Calculations on LiGaSTe in Cc, #9 with PET-MAD-S 1.6 (machine-learned potential) yield a cell volume per atom of 25 Å^3/atom.
Calculations on InSb in P6$_{3}$/mmc, #194 (1 GPa) with LDA (VWN) (remark: doubtful: it includes the strain energy of another functional's geometry) yield a relative enthalpy (rocksalt structure taken as zero) of 34.30 meV/atom.